Q: What does transition-state theory on r2SCAN+rVV10 give for Mo(CO)6 adsorbed on a full inhibitor layer of 1-octanethiol (bound by OctSH → C8H17S* + ½ H2; 5.9 per nm²), less one molecule per cell, on clean Mo(110) surface (1.54 nm² supercell, gas pressure 10 Pa) (remark: not checked against measurements; the reference layer relaxed to a lower form; with estimated vibrations)?
A: The log10 θ_mol,eq (fractional, non-reactive) at 250 °C is -9.2.

Task: estimate the transition-state theory on optB88-vdW//r2SCAN+rVV10 result for butanethiol adsorbed on clean Pt(111) surface (1.07 nm² supercell, gas pressure 10 Pa) (remark: not checked against measurements; its electronic state is in doubt).
Answer: log10 θ_mol,eq (fractional, non-reactive) at 250 °C 0.0

Task: estimate the transition-state theory on rev-vdW-DF2//r2SCAN+rVV10 result for iodoethane adsorbed on bare Cu(111) (0.88 nm² cell, gas at 10 Pa) (remark: this method missed its lab check on desorption).
Answer: log10 θ_mol,eq (fractional, non-reactive) at 250 °C -6.2

Task: estimate the transition-state theory on r2SCAN+rVV10 result for HfCl4 adsorbed on a full inhibitor layer of acetylacetone (enol) (bound by Hacac → C5H7O2* + ½ H2; 3.4 per nm²) on clean TiN(100) (1.78 nm² supercell, gas pressure 10 Pa) (remark: not checked against measurements; with estimated vibrations).
Answer: log10 θ_mol,eq (fractional, non-reactive) at 250 °C -9.7

Q: What does transition-state theory on HSE06-D3(BJ)//r2SCAN+rVV10 give for 1,3-diisopropylimidazol-2-ylidene adsorbed on a-Si3N4 with 4.3 NH2/nm² and 4.3 NH/nm² (2.33 nm² supercell, gas pressure 10 Pa) (remark: not checked against measurements; one patch of a glass that a learned potential made; the slab has a lower form)?
A: The log10 θ_mol,eq (fractional, non-reactive) at 250 °C is -2.7.

Task: estimate the transition-state theory on HSE06-D3(BJ)//r2SCAN+rVV10 result for SiCl4 adsorbed on bare Si(100), with buckled dimers (p(2×2)) (1.18 nm² cell, gas at 10 Pa) (remark: not checked against measurements).
Answer: log10 θ_mol,eq (fractional, non-reactive) at 250 °C -6.4

Q: What does transition-state theory on optB88-vdW//r2SCAN+rVV10 give for tetrakis(ethylmethylamido)hafnium adsorbed on a full inhibitor layer of (dimethylamino)trimethylsilane (bound by SiMe3(NMe2) + H* → SiC3H9* + C2H7N; 2.8 per nm²) on amorphous SiO2 with 4.1 OH per nm² (1.45 nm² cell, gas at 10 Pa) (remark: not checked against measurements; one patch of a glass that a learned potential made; the slab has a lower form; with estimated vibrations)?
A: The log10 θ_mol,eq (fractional, non-reactive) at 250 °C is -7.2.

Q: What does transition-state theory on HSE06-D3(BJ)//r2SCAN+rVV10 give for bis(ethylcyclopentadienyl)ruthenium adsorbed on a full inhibitor layer of acetic acid (bound by AcOH + OH* → C2H3O2* + H2O; 5.7 per nm²) on OH-terminated wz-CoO(0001), 5.7 bridge-bonded OH per nm², a model for cobalt's native oxide (1.40 nm² supercell, gas pressure 10 Pa) (remark: not checked against measurements; with estimated vibrations)?
A: The log10 θ_mol,eq (fractional, non-reactive) at 250 °C is -9.0.

Task: estimate the transition-state theory on ωB97M-V//r2SCAN+rVV10 result for W(CO)6 adsorbed on a full inhibitor layer of (dimethylamino)trimethylsilane (bound by SiMe3(NMe2) + H* → SiC3H9* + C2H7N; 2.7 per nm²) on non-crystalline Al2O3 with 7.2 surface OH groups per square nanometer (1.11 nm² supercell, gas pressure 10 Pa) (remark: not checked against measurements; one patch of a glass that a learned potential made; the slab has a lower form; with estimated vibrations).
Answer: log10 θ_mol,eq (fractional, non-reactive) at 250 °C -6.9

Task: estimate the transition-state theory on optB88-vdW//r2SCAN+rVV10 result for Hf(NO3)4 adsorbed on hydroxylated m-ZrO2(-111) slab carrying 4.5 bridging OH per nm² (1.33 nm² supercell, gas pressure 10 Pa) (remark: not checked against measurements; includes a rearrangement of the surface; the adsorbed molecule has a nearly broken bond).
Answer: log10 θ_mol,eq (fractional, non-reactive) at 250 °C 0.0

Task: estimate the transition-state theory on optB88-vdW//r2SCAN+rVV10 result for tetrakis(dimethylamido)hafnium adsorbed on a full inhibitor layer of trichloro(propyl)silane (bound by Si(nPr)Cl3 → SiC3H7* + 3 Cl*; 1.3 per nm²) on clean W(110) surface (1.48 nm² supercell, gas pressure 10 Pa) (remark: not checked against measurements; the inhibitors move aside, over an unknown barrier; with estimated vibrations).
Answer: log10 θ_mol,eq (fractional, non-reactive) at 250 °C -4.9

Q: What does transition-state theory on HSE06-D3(BJ)//r2SCAN+rVV10 give for bis(acetylacetonato)dicarbonylruthenium adsorbed on amorphous MoO3 with 4.1 OH per nm² (a model of molybdenum's native oxide) (1.46 nm² cell, gas at 10 Pa) (remark: not checked against measurements; one patch of a glass that a learned potential made)?
A: The log10 θ_mol,eq (fractional, non-reactive) at 250 °C is -4.4.

Q: What does transition-state theory on rev-vdW-DF2//r2SCAN+rVV10 give for dicarbonyl(methylcyclopentadienyl)(nitrosyl)molybdenum adsorbed on bare Co(0001) (0.84 nm² cell, gas at 10 Pa) (remark: this method missed its lab check on desorption)?
A: The log10 θ_mol,eq (fractional, non-reactive) at 250 °C is 0.0.

Task: estimate the transition-state theory on optB88-vdW//r2SCAN+rVV10 result for tetraisopropoxohafnium adsorbed on a full inhibitor layer of (dimethylamino)trimethylsilane (bound by SiMe3(NMe2) → SiC5H14N* + ½ H2; 1.9 per nm²), less one molecule per cell, on clean Ru(0001) surface (1.57 nm² supercell, gas pressure 10 Pa) (remark: not checked against measurements; with estimated vibrations).
Answer: log10 θ_mol,eq (fractional, non-reactive) at 250 °C 0.0

Task: estimate the transition-state theory on ωB97M-V//r2SCAN+rVV10 result for H2 adsorbed on a full inhibitor layer of acetylacetone (enol) (bound by Hacac + OH* → C5H7O2* + H2O; 3.1 per nm²) on non-crystalline Ta2O5 with 4.7 surface OH groups per square nanometer (1.27 nm² supercell, gas pressure 10 Pa) (remark: r2SCAN+rVV10 missed its lab check on layers' densities and losses; one patch of a glass that a learned potential made; the slab has a lower form).
Answer: log10 θ_mol,eq (fractional, non-reactive) at 250 °C -7.1

Q: What does transition-state theory on r2SCAN+rVV10 give for Si2H6 adsorbed on amorphous Si2N2O with 1.7 NH2, 3.4 OH and 3.4 NH per nm² (1.18 nm² cell, gas at 10 Pa) (remark: not checked against measurements; one patch of a glass that a learned potential made; the slab has a lower form)?
A: The log10 θ_mol,eq (fractional, non-reactive) at 250 °C is -7.8.